Crystal; Space group; Theory; Result; expt.
orthorhombic Ga5Ca3; Cmcm; r²SCAN; "crystallographic density Dx 4.40 g/cm^3; energy relative to competing phases -4 meV per atom; crystal binding energy relative to isolated atoms 3.14 eV per atom; D(EF) 0.24 per eV per atom"; -
TiTeSe; P-3m1; r²SCAN+rVV10; "crystallographic density Dx 5.63 g/cm^3; energy relative to competing phases -4 meV per atom; crystal binding energy relative to isolated atoms 4.45 eV per atom; D(EF) 0.31 per eV per atom"; TiTeSe (CdI2 type, P-3m1): density = 5.79 g/cm³ (X-ray diffraction)
hexagonal PdLi3H3; P6_3/m; r²SCAN; "crystallographic density Dx 2.53 g/cm^3; energy relative to competing phases 70 meV per atom; crystal binding energy relative to isolated atoms 2.66 eV per atom"; -
layered hexagonal AlN; P63/mmc; r²SCAN+rVV10; "crystallographic density Dx 3.52 g/cm^3; energy relative to competing phases 107 meV per atom; crystal binding energy relative to isolated atoms 5.84 eV per atom"; AlN (P63mc): density = 3.257 g/cm³, cohesive energy = 267 kcal/mol (four-coordinate structure)
BaCrSe2; Pmmn; r²SCAN; "crystallographic density Dx 5.21 g/cm^3; energy relative to competing phases 37 meV per atom; crystal binding energy relative to isolated atoms 4.16 eV per atom; D(EF) 0.26 per eV per atom"; -
rhombohedral ScCoO3; R3c; r²SCAN+rVV10; "crystallographic density Dx 5.21 g/cm^3; energy relative to competing phases 86 meV per atom; crystal binding energy relative to isolated atoms 6.11 eV per atom"; -
rhombohedral Zn3B7O13Cl boracite; -; r²SCAN+rVV10; "crystallographic density Dx 3.92 g/cm^3; energy relative to competing phases -32 meV per atom; crystal binding energy relative to isolated atoms 6.05 eV per atom"; -
RbMgSb; P63/mmc; r²SCAN+rVV10; "crystallographic density Dx 3.48 g/cm^3; crystal binding energy relative to isolated atoms 2.42 eV per atom"; -
tetragonal HfGePo; P4/nmm; rev-vdW-DF2; "crystallographic density Dx 10.40 g/cm^3; energy relative to competing phases -12 meV per atom; D(EF) 0.23 per eV per atom"; -
CsGa2SnGe3Te2; Amm2; r²SCAN; "crystallographic density Dx 5.25 g/cm^3; energy relative to competing phases 63 meV per atom; crystal binding energy relative to isolated atoms 3.21 eV per atom; D(EF) 0.20 per eV per atom"; -
monoclinic Nb2Ti; C2/m; r²SCAN; "crystallographic density Dx 7.31 g/cm^3; energy relative to competing phases 30 meV per atom; crystal binding energy relative to isolated atoms 5.82 eV per atom; D(EF) 1.32 per eV per atom"; -
tetragonal MgK2F4; I4/mmm; optB86b-vdW; "crystallographic density Dx 2.84 g/cm^3; energy relative to competing phases -1 meV per atom"; density = 2.88 g/cm³ (pycnometry)
tetragonal Zn2Ir5MgB2; P4/mbm; r²SCAN; "crystallographic density Dx 14.69 g/cm^3; energy relative to competing phases 172 meV per atom; crystal binding energy relative to isolated atoms 5.50 eV per atom; D(EF) 0.28 per eV per atom"; -
Ta3S; P4/nmm; r²SCAN; "crystallographic density Dx 13.49 g/cm^3; crystal binding energy relative to isolated atoms 7.22 eV per atom; D(EF) 0.583 per eV per atom"; -
tetragonal HgF2; P-42_1m; r²SCAN+D4; "crystallographic density Dx 9.43 g/cm^3; energy relative to competing phases 17 meV per atom"; -
tetragonal CsHBr2; P4/mmm; r²SCAN; "crystallographic density Dx 3.19 g/cm^3; crystal binding energy relative to isolated atoms 2.58 eV per atom"; -
trigonal SnTi2ZnO6; P-3; r²SCAN; "crystallographic density Dx 4.74 g/cm^3; energy relative to competing phases 18 meV per atom; crystal binding energy relative to isolated atoms 5.71 eV per atom"; -
Ac2NiPd; Amm2; r²SCAN; "crystallographic density Dx 9.54 g/cm^3; energy relative to competing phases 38 meV per atom; crystal binding energy relative to isolated atoms 4.44 eV per atom; D(EF) 0.68 per eV per atom"; -
tetragonal TcTiCsAs2; I-4m2; r²SCAN; "crystallographic density Dx 5.70 g/cm^3; energy relative to competing phases 127 meV per atom; crystal binding energy relative to isolated atoms 4.08 eV per atom; D(EF) 0.67 per eV per atom"; -
NaCl-type LuN; -; r²SCAN; "crystallographic density Dx 11.81 g/cm^3; energy relative to competing phases -730 meV per atom; crystal binding energy relative to isolated atoms 6.63 eV per atom"; density = 11.6 g/cm³ (cubic, 298 K)
monoclinic Ga2Se3; -; r²SCAN+D4; "crystallographic density Dx 5.06 g/cm^3; energy relative to competing phases -25 meV per atom"; -
hexagonal Au5Rb; P6/mmm; r²SCAN; "crystallographic density Dx 13.49 g/cm^3; energy relative to competing phases -43 meV per atom; crystal binding energy relative to isolated atoms 3.19 eV per atom; D(EF) 0.22 per eV per atom"; -
PbNb2CCl2; P-3m1; r²SCAN+rVV10; "crystallographic density Dx 6.72 g/cm^3; energy relative to competing phases 23 meV per atom; crystal binding energy relative to isolated atoms 5.52 eV per atom; D(EF) 0.26 per eV per atom"; -
tetragonal SnMgLa; I4/mmm; r²SCAN; "crystallographic density Dx 5.38 g/cm^3; energy relative to competing phases -39 meV per atom; crystal binding energy relative to isolated atoms 3.67 eV per atom; D(EF) 0.54 per eV per atom"; -